First-principles data

DFT (r2SCAN) gives polar Pca2₁ ZrO2 with cation-site fractions of 6.25% Ca and 6.25% W (stress-free, one quasi-random Zr28Ca2W2O64 cell) (remark: not checked against measurements) an average ion-clamped dielectric constant ε∞ of 5.07. hybrid DFT (HSE06) predicts that t-ZrO2:Nd (P42/nmc) with 12.5% Nd on the cation sublattice and 3.12% charge-compensating V_O on the O sublattice (stress-free, one quasi-random Zr28Nd4O62 cell) (remark: not checked against measurements) has an average ion-clamped dielectric constant ε∞ of 4.64. DFT (LDA) predicts that P42/nmc HfO2 containing 12.5 cation% La, 6.25 cation% Ti and compensating vacancies on 3.12% of O sites (stress-free, one quasi-random Hf26La4Ti2O62 cell) (remark: not checked against measurements; the tetragonal cell is distorted, and is tetragonal only on average) has an average ion-clamped dielectric constant ε∞ of 5.21. r2SCAN+rVV10 gives monoclinic (P21/c) Hf0.5Zr0.5O2 with Al on 6.25% of the cation sites and compensating vacancies on 1.56% of the O sites (clamped to the polar phase's (111) plane at +1% biaxial strain, in its own lowest orientation, one quasi-random Hf15Zr15Al2O63 cell) (remark: not checked against measurements; the monoclinic phase is strongly distorted) an average ion-clamped dielectric constant ε∞ of 4.64. r2SCAN+rVV10 gives ZrO2 in the tetragonal P42/nmc phase (clamped to the polar phase's (111) plane at -3% biaxial strain, in its own lowest orientation) (remark: not checked against measurements; the tetragonal cell is distorted, and is tetragonal only on average) an average ion-clamped dielectric constant ε∞ of 4.88. r2SCAN+rVV10 predicts that tetragonal (P42/nmc) Hf0.5Zr0.5O2 with W on 12.5% of the cation sites and compensating vacancies on 6.25% of the cation sites (stress-free, one quasi-random Zr14Hf12W4O64 cell) (remark: not checked against measurements; the tetragonal cell is distorted, and is tetragonal only on average) has an average ion-clamped dielectric constant ε∞ of 5.00. DFT (PBEsol) gives polar Pca2₁ Hf0.5Zr0.5O2 with cation-site fractions of 12.5% Al and 12.5% Ta (stress-free, one quasi-random Hf12Zr12Al4Ta4O64 cell) (remark: not checked against measurements) an average ion-clamped dielectric constant ε∞ of 5.22. DFT (LDA) predicts that monoclinic (P21/c) HfO2 with Gd on 6.25% of the cation sites and compensating vacancies on 1.56% of the O sites (stress-free, one quasi-random Hf30Gd2O63 cell) (remark: not checked against measurements) has an average ion-clamped dielectric constant ε∞ of 4.91. DFT (PBEsol) gives yttrium- and cerium-doped Pca2_1 ZrO2 with the two dopants on 6.25% and 3.12% of the cation sites respectively and 1.56% of the O sites vacant for charge compensation (stress-free, one quasi-random Zr29Y2CeO63 cell) (remark: not checked against measurements) an average ion-clamped dielectric constant ε∞ of 5.50. r2SCAN+rVV10 predicts that lutetium-doped HfO2 in the polar Pca2_1 phase, Lu on 12.5% of cation sites with compensating V_O on 3.12% of O sites (stress-free, one quasi-random Hf28Lu4O62 cell) (remark: not checked against measurements) has an average ion-clamped dielectric constant ε∞ of 4.60. r2SCAN+rVV10 predicts that Ge-doped tetragonal ZrO2 (P42/nmc, 12.5% cation substitution) with dopants sequentially filling adjacent cation planes perpendicular to the a axis of the polar phase (stress-free, Zr28Ge4O64 cell) (remark: not checked against measurements; the tetragonal cell is distorted, and is tetragonal only on average) has an average ion-clamped dielectric constant ε∞ of 4.99. DFT (r2SCAN) predicts that P21/c monoclinic ZrO2 with cation-site Gd (3.12%) and anion-site F (1.56%) (stress-free, one quasi-random Zr31GdO63F cell) (remark: not checked against measurements) has an average ion-clamped dielectric constant ε∞ of 4.80. r2SCAN+rVV10 predicts that P42/nmc HfO2 containing 12.5 cation% Al, 6.25 cation% Ce and compensating vacancies on 3.12% of O sites (stress-free, one quasi-random Hf26Al4Ce2O62 cell) (remark: not checked against measurements; the tetragonal cell is distorted, and is tetragonal only on average) has an average ion-clamped dielectric constant ε∞ of 4.64. DFT (LDA) predicts that t-Hf0.75Zr0.25O2:Al (P42/nmc) with 12.5% Al on the cation sublattice and 3.12% charge-compensating V_O on the O sublattice (stress-free, one quasi-random Hf21Zr7Al4O62 cell) (remark: not checked against measurements; the tetragonal cell is distorted, and is tetragonal only on average) has an average ion-clamped dielectric constant ε∞ of 4.98. DFT (r2SCAN) predicts that m-HfO2 (space group P21/c) with substitutional Y at 6.25% and Gd at 6.25% of cation sites plus charge-compensating vacancies at 3.12% of O sites (stress-free, one quasi-random Hf28Y2Gd2O62 cell) (remark: not checked against measurements) has an average ion-clamped dielectric constant ε∞ of 4.43. DFT (PBEsol) gives t-ZrO2:Sc (P42/nmc) with 6.25% Sc on the cation sublattice and 1.56% charge-compensating V_O on the O sublattice (clamped to the polar phase's (001) plane at -3% biaxial strain, in its own lowest orientation, one quasi-random Zr30Sc2O63 cell) (remark: not checked against measurements) an average ion-clamped dielectric constant ε∞ of 5.54.